We ran r²SCAN+rVV10 on a surface Ru atom (bonded to 2 H and 9 Ru, and to S of the adsorbate; 0.1 Å above the adsorbate-free surface's top heavy atom; one of 3 alike) beside reacted COS (turned into CHOS (with H from the slab, on Ru)) on H_fcc/Ru(0001) at θ_H = 1 (areal coverage of 0.99 per square nanometer) (remark: other products may be lower) and found that its Ru-H bond length (min) is 1.85 Å, its largest bond length d(Ru–H) is 1.86 Å, its shortest Ru–Ru bond is 2.64 Å, its longest Ru-Ru bond distance is 2.75 Å and its d(Ru–S_ads) is 2.39 Å.